- BaCuGaSi2 (I-4m2): LAK (remark: doubtful: it includes the strain energy of another functional's geometry) E_f -0.22 eV per atom
- trigonal VTiSn2C4 (P3m1, No. 156): r²SCAN calculated electronic band gap 0.00 eV